Simulation summary

| crystal | space group | system | functional | result |
|---|---|---|---|---|
| NaLiWO4 | Imma | ion: Li, by: vacancy, directions: 1 | a learned potential (on structures that it relaxed and DFT didn't) | Li vacancy migration barrier from a machine-learned potential 0.15 eV |
| Li2(BF4)F | C2/m | ion: Li, by: vacancy | the learned potential PET-MAD (on structures that the potential relaxed and DFT didn't) | Li vacancy migration barrier from a machine-learned potential 0.38 eV; Li vacancy migration barrier for 3D diffusion (machine-learning potential) 0.85 eV |